DFT results

Calculations on the (0001) surface of InGe6Te8 (space group R-3) with r²SCAN yield a r2SCAN molecular adsorption energy of H2O of -0.21 eV.
Calculations on the (0001) surface plane of Sr2NiRh3 (space group R-3m) with r²SCAN yield a r2SCAN molecular adsorption energy of H2O of -0.91 eV.
Calculations on the (110) surface plane of Hf3Sb (space group I-4) with r²SCAN yield a r2SCAN molecular adsorption energy of H2O of -0.97 eV.
Calculations on the (001) surface plane of Fe5GaAl4 (space group P4/mmm) with r²SCAN yield a r2SCAN molecular adsorption energy of H2O of -0.29 eV.
Calculations on the (001) surface plane of In5S7 (space group C2/m) with r²SCAN yield a r2SCAN molecular adsorption energy of H2O of -0.65 eV.
With r²SCAN, we obtain for the (110) surface of BiCu2O4 (space group I41/a) a r2SCAN molecular adsorption energy of H2O of -0.91 eV.
With r²SCAN, we obtain for the (111) surface plane of Pd5Si2 (space group C2/c) a r2SCAN molecular adsorption energy of H2O of -0.53 eV.
Calculations on the (001) surface plane of Sr4CuGa3 (space group Pmm2) with r²SCAN yield a r2SCAN molecular adsorption energy of H2O of -0.78 eV.
With r²SCAN, we obtain for the (31-1) surface plane of Au9Sn (space group C2/m) a r2SCAN molecular adsorption energy of H2O of -0.25 eV.
Calculations on the (211) surface of Nb6InBi (space group Pm-3) with r²SCAN yield a r2SCAN molecular adsorption energy of H2O of -0.96 eV.
Calculations on the (0001) surface plane of HfZr3 (space group P63/mmc) with r²SCAN yield a r2SCAN molecular adsorption energy of H2O of -0.80 eV.
Calculations on the (103) surface plane of Sm2BiO2 (space group I4/mmm) with r²SCAN yield a r2SCAN molecular adsorption energy of H2O of -0.91 eV.